Calculated properties

## SiH3CH3 adsorbed on Sc/Si-terminated ScSi(010) (axes c < a < b)
detailed balance with unit sticking on optB88-vdW//rev-vdW-DF2 results
remark: the same calculation in rev-vdW-DF2 missed its lab check on binding energies
log10 of the rate constant for desorption in s⁻¹ at 200 °C: 4.0
log10 of the rate constant for desorption in s⁻¹ at 300 °C: 6.1
log10 of the rate constant for desorption in s⁻¹ at 400 °C: 7.5

## (111)-oriented TiN with O on every N site of the next growth layer and H attached to one of every three such O atoms, O atom (bonded to N, and to Ti of the surface) of intact adsorbed NO, coverage 1.08 per nm²
RPBE ΔSCF on r²SCAN+rVV10 geometries results
remark: not checked against measurements; an idealized termination; a bond of the surface opens
ΔBE(O 1s) vs. O bonded to 2 H in gas-phase H2O, after adding the work function Φ of the adsorbate-free surface: -5.68 eV

## gas-phase dissociation LuMe3 → LuMe2 + CH3
B2GP-PLYP-D3(BJ)//ωB97X-D3(BJ) results
remark: not checked against measurements
BDE at 0 K: 2.74 eV

## gaseous Zr(OiPr), name: isopropoxozirconium
binary-encounter-Bethe (BEB) theory on Hartree-Fock orbitals with an ωB97M-V threshold results
remark: not checked against measurements; Hartree-Fock's electronic state may differ from DFT's
total electron-impact ionization cross section Q_ion(8 eV): 1.36 Å²
total electron-impact ionization cross section Q_ion(10 eV): 2.70 Å²
total electron-impact ionization cross section Q_ion(12 eV): 3.78 Å²
total electron-impact ionization cross section Q_ion(15 eV): 5.30 Å²
total electron-impact ionization cross section Q_ion(20 eV): 8.17 Å²
total electron-impact ionization cross section Q_ion(30 eV): 11.9 Å²

## Ni at the coincidence interface of Rh(111) with Al-terminated α-Al2O3(0001), one solute atom per 0.75 nm², matched at 3:1 surface cells, rotated by 30°, Al2O3 strained by -2.2% and -2.2%
GGA-PBEsol results
remark: the same calculation in r2SCAN missed its lab check; an idealized interface, with no sites tried inside the Al2O3; the cell's two interfaces act on each other across the thin layer
Rice-Wang ΔW_sep per solute, solute retained on the cleaved Rh surface (< 0 embrittling): 0.12 eV

## initially bare anatase TiO2(101) surface at an adsorbed HCl coverage of 3.4 nm⁻², 1.16 nm² cell
r²SCAN+rVV10 results
Q_Bader (mean) of added Cl bound to 1 Ti: -0.58 e
average Cl-Ti distance for added Cl with 1 bonded Ti neighbors: 2.280 Å

## Hf-substituted perovskite SrTiO3 (1 Hf on Ti sites per 4 formula units), (001) film at +3% biaxial strain, space group P2, pseudocubic axes a ≤ b
GGA-PBEsol results
remark: the same calculation in PBEsol on the r2SCAN+rVV10 structure missed its lab check; for one orientation of the dopants; its symmetry isn't settled
ε∞,aa: 5.18
high-frequency dielectric constant along b: 5.18
ε∞ (E ∥ c): 5.48

## Si, Zr interstitial defect, in its lowest form at each charge
r²SCAN results
remark: the spin is unsure
principal value of the isotropic elastic dipole tensor, P, for q = +1 and EF = E_VBM (positive = expansive): 9.8 eV

## Cu in Fm-3m, Ge on Cu's site at the 1/2⟨110⟩ edge dislocation, Burgers vector 1/2⟨110⟩, line along ⟨112⟩, glide plane (111), one defect per 8.7 Å of line
GGA-PBEsol results
Ge nearest-neighbour distance in bulk: 2.54 Å
Löwdin partial charge of Ge in bulk material: -1.16 e

## isolated Pt atom on substrate-free 1H-MoSe2 single layer with a through-thickness Se divacancy, one Se atom missing from each face at the same lateral site, where it lands, in a periodic sheet of 79 atoms
HSE06+rVV10 on r²SCAN+rVV10 geometries results
highest occupied level relative to vacuum on the atom side: -5.73 eV
absolute LUMO level on the vacuum scale, atom side: -4.10 eV

## ZnO:Be (8.33 cat%), layered hexagonal structure with the layers fixed flat, stress-free, one quasi-random Zn44Be4O48 cell
HSE06 on r²SCAN+rVV10 geometries results
remark: not checked against measurements
valence band edge relative to the wurtzite VBM, with levels aligned at the anions: -0.07 eV
conduction-band offset relative to the wurtzite phase, aligned at the anions: 0.03 eV

## Rh in Fm-3m, in shear on (001) along [100], other stresses relaxed
RPBE results
remark: the same calculation in r2SCAN missed its lab check
theoretical shear strength at the first true-stress peak: 16.7 GPa

## Pt(CH2CHCH2) adsorbate on Pt(111)
optB88-vdW//rev-vdW-DF2 results
remark: the same calculation in rev-vdW-DF2 missed its lab check
formation energy E_f with respect to solid platinum and gaseous CH4 and H2: 2.40 eV

## gaseous SiMe2(SiH3), name: dimethyl(silyl)silicon
ωB97M-V//ωB97X-D3(BJ) results
proportion of Si 3p character in the extra electron's orbital in the optimised anion structure: 65 %
proportion of Si 3s character in the extra electron's orbital in the optimised anion structure: 19 %
proportion of H 1s character in the extra electron's orbital in the optimised anion structure: 10 %
root-mean-square orbital radius r_rms of the excess electron (relaxed anion): 2.0 Å

## gaseous ZrCl3(OSiH3), name: trichloro(siloxo)zirconium
ωB97X-D3(BJ) results
vibrational zero-point energy: 0.912 eV

## the Σ29 (730)[001] symmetric tilt grain boundary in fcc Ir
LAK + Landauer transport results
remark: the same calculation in r2SCAN missed its lab check
RA: 0.716 fΩ m²
R̄: 59.1 %
area-normalised Landauer conductance, G/A: 0.8262 ×10¹⁵ S/m²